Calculations on a vacuum-separated Hf₀.₅Zr₀.₅O₂ (112) slab containing 8 cation planes and constructed from the tetragonal structure (space group P42/nmc) (indexed on a 3.6 × 3.6 × 5.2 Å cell, Hf and Zr in alternate planes, at -1.5% biaxial strain, bare) with r2SCAN+rVV10 (remark: not checked against measurements) yield a ⟨M–O⟩ bond length of 2-coordinated O at the higher-vacuum-level termination of 2.06 angstrom, a Bader charge averaged over O atoms bound to 2 cations on the face of higher vacuum level of -1.27 e, a ⟨M–O⟩ bond length of 3-coordinated O at the higher-vacuum-level termination of 2.15 angstrom and a Bader charge averaged over O atoms bound to 3 cations on the face of higher vacuum level of -1.30 e.
Calculations on a freestanding (1̄11)-oriented monoclinic ZrO₂ (P21/c) thin film with a thickness of 8 cation layers (bare) with r2SCAN+rVV10 (remark: not checked against measurements) yield an average bond length of 2-fold coordinated surface O of 1.98 angstrom, a ⟨q_Bader⟩ of surface O_2c of -1.21 e, an average bond length of 3-fold coordinated surface O of 2.15 angstrom, a ⟨q_Bader⟩ of surface O_3c of -1.34 e, an average bond length of 4-fold coordinated surface O of 2.20 angstrom and a ⟨q_Bader⟩ of surface O_4c of -1.36 e.
Calculations on a free-standing HfO₂ slab (parent phase: antipolar orthorhombic Pbca, orientation: (010), cation layers: 5) (indexed on a 10.0 × 5.2 × 5.0 Å cell, bare) with r2SCAN+rVV10 (remark: not checked against measurements) yield an average bond length of 2-fold coordinated surface O of 1.95 angstrom, a ⟨q_Bader⟩ of surface O_2c of -1.21 e, an average bond length of 3-fold coordinated surface O of 2.08 angstrom, a ⟨q_Bader⟩ of surface O_3c of -1.32 e, an average bond length of 4-fold coordinated surface O of 2.25 angstrom and a ⟨q_Bader⟩ of surface O_4c of -1.38 e.